Simulation summary

Compound; Symmetry; Theory; Total magnetic moment per atom [μ_B/atom]
KNO; C2/c; r2SCAN meta-GGA; 0.00